DFT results

Within DFT (r2SCAN), Y$_{2}$Ir$_{4}$GaSi$_{3}$ [P$\bar{4}$m2, no. 115] is found to have a volume of 16.8 Å³ per atom.
Mg$_{2}$Pd$_{6}$Cu [P4$_{2}$/mnm, no. 136] was studied in DFT (r2SCAN), where its permittivity at 633 nm (ε1) equals -6.2 and its permittivity at 633 nm (ε2) equals 17.
Na$_{15}$Pb$_{4}$ [I$\bar{4}$3d, no. 220] was studied in DFT (r2SCAN), where its bulk modulus equals 15 GPa.
Within r2SCAN+rVV10, Na$_{4}$In$_{3}$SbSe$_{8}$ [R$\bar{3}$m, no. 166] is found to have a nearest neighbours (In–Se) of 2.77 Å, a nearest neighbours (Sb–Se) of 2.85 Å and a nearest neighbours (Na–Se) of 2.94 Å.